Simulation summary

Within HSE, In₅GaN₂P₂As₂ [#1] is found to have an E_f of -0.10 eV per atom.
Within MACE-MPA-0 (machine-learned potential), WSi3C4 [Amm2] (-4.5% biaxial strain in the (001) plane, other dimensions held) is found to have a strain energy E_s of 66.09 meV atom⁻¹ and a mean biaxial stress (tension positive) of -23.08 GPa.
Within PET-MAD-S 1.6 (machine-learned potential), BiAlF₆ [#148] (under 4 GPa) (remark: without LO-TO splitting) is found to have a top zone-centre optical mode of 581 1/cm.
Zr2N2O [I4/mmm] was studied in WC, where its C33 equals 277.6 GPa, its C44 equals 14.65 GPa, its Poisson's ratio (Hill) equals 0.393, its speed of sound (longitudinal, polycrystalline) equals 6.955 km/s, its transverse acoustic velocity v_T in polycrystalline form equals 2.919 km/s and its Debye temperature derived from elastic moduli equals 377.2 K.
Within PBEsol+D3(BJ), Cs2MgICl3 [Immm] is found to have an E_f of -2.15 eV per atom.
Li2CaOSe [P4/mmm] was studied in HSE12s, where its calculated minimum direct energy gap equals 3.936 eV.
Within GGA-PBEsol, NiTeSe [#31] is found to have an E_f of -0.25 eV per atom.
MgZnO₂ [#141] ((001)-plane biaxial strain: -1.5%) was studied in G0W0+BSE, where its refractive index at λ = 589 nm from the Bethe–Salpeter equation equals 1.934.
ScAl₃N₄ [#156] ((0001)-plane biaxial strain: -0.5%) was studied in PET-MAD-S 1.6 (machine-learned potential), where its orientation-averaged phonon thermal conductivity at 300 K equals 91.66 W/m-K, its lattice contribution to the thermal conductivity normal to the c axis at 300 K equals 116.7 W/m-K, its phonon thermal conductivity along the c-axis at 300 K equals 41.70 W/m-K and its mean κ_lat of the monoisotopic crystal at T = 300 K equals 91.73 W/m-K.
Within HSE, V₂CGe [#194] (under 9 GPa) is found to have a calculated electronic band gap of 0.00 eV. As measured, V2CGe (MAX phase, P63/mmc) at ambient pressure has a band gap of 0 eV (a metal, no gap).
Within HSE, TiNbGa6 [P4/mmm] (on the lattice of TiNbAl6) is found to have a N(E) within ~0.2 eV of E_F of 0.197 states/eV per atom.
Within HSE, RbNaH₂I₄ [#23] (remark: without LO-TO splitting) is found to have a top zone-centre optical mode of 721 1/cm.
Within LDA, MgZn3Se3Te [Amm2] (-1.5% biaxial strain in the (001) plane) is found to have a strain energy E_s of 2.495 meV atom⁻¹ and a mean biaxial stress (tension positive) of -1.100 GPa.
GeTiN₂O [#107] was studied in SevenNet-0 (machine-learned potential), where its polycrystalline shear modulus in the Voigt-Reuss-Hill approximation equals 39.57 GPa, its Hill-averaged Young's modulus equals 109.4 GPa, its C11 equals 199.7 GPa, its C12 equals 175.2 GPa, its C13 equals 108.3 GPa and its C33 equals 224.5 GPa.
Within LDA, Al2SnS [I-42d] is found to have a polycrystalline shear modulus in the Voigt-Reuss-Hill approximation of 28.55 GPa, a Hill-averaged Young's modulus of 73.63 GPa, a C11 of 80.13 GPa, a C12 of 49.92 GPa and a C13 of 44.15 GPa.
HgCd₃O₄ [#47] (ε_[010] = -1.5%, uniaxial) was studied in HSE, where its calculated electronic band gap equals 0.00 eV.
NbMnRuIr [F-43m] (+1% biaxial strain in the (111) plane) was studied in GGA-PBEsol, where its net spin moment equals 1.19 μB/atom.
CuCNSe [R3m] (on the lattice of CuCNS) was studied in EV93, where its calculated minimum direct energy gap equals 2.597 eV.
Within GGA-PBEsol, half-Heusler TaFeSb ((111)-plane biaxial strain: +2.4%) is found to have a calculated minimum direct energy gap of 1.480 eV.
LuO₂ [#12] was studied in MS0 (remark: doubtful: it includes the strain energy of another functional's geometry), where its E_f equals -3.15 eV per atom.
Within HSE, Ti₃NbCN₃ [#160] is found to have a calculated electronic band gap of 0.00 eV.
Nb₂WB₆ [#166] was studied in GGA-PBEsol (remark: doubtful: the cell and its end members may not have kept one structure), where its mixing enthalpy with respect to P6/mmm NbB₂ and P6/mmm WB₂ equals -3.865 meV atom⁻¹.
Within SCAN, Sn₂Si₂CGe₃ [#38] (ε_[001] = -4.5%, uniaxial) (remark: doubtful: the k-mesh, or the interpolation on it, may be too coarse) is found to have a N(E) within ~0.2 eV of E_F of 0.135 states/eV per atom.
YSeO3F [P21/m] (+1.5% uniaxial strain along [100]) was studied in PET-MAD-S 1.6 (machine-learned potential), where its mean atomic volume equals 16.9 Å^3/atom.
Within r²SCAN, Hf₂GeSiO₈ [#12] is found to have an effective mass of electrons of 0.43 m_0.
Within rigid-ion Morse (force field), MgMn₂O₃ [#12] (remark: doubtful) is found to have a largest normal-mode wavenumber at the simulation cell's Brillouin-zone center of 639.1 1/cm.
ZrNbMo₄ [#164] (cell parameters taken from WNbMo₄) was studied in r²SCAN, where its lowest Γ-point phonon frequency excluding acoustic modes (imaginary reported as negative) equals 179.0 1/cm.
RbAlSi [#187] was studied in AM05, where its E_f equals 0.00 eV per atom.
Hg5SeTe4 [R3m] was studied in GGA-PBEsol (remark: without LO-TO splitting), where its top zone-centre optical mode equals 158 1/cm.
Tl₇InS₄ [#156] was studied in GGA-PBEsol (remark: doubtful: it relaxed to a cell whose proportions differ from the given one's by over 8%), where its mean atomic volume equals 28.4 Å^3/atom.
CaBeSbH [#156] was studied in LAK, where its mean atomic volume equals 17.8 Å^3/atom.
CaPtGa₂Sn [#42] was studied in mBEEF, where its mean atomic volume equals 21.1 Å^3/atom.